With HSE06, we obtain for AsNa$_3$S$_4$ in I$\bar{4}$3m, no. 217 a computed smallest direct band-gap energy E$_g$,dir of 2.69 eV and a computed energy gap including spin-orbit interaction of 2.67 eV.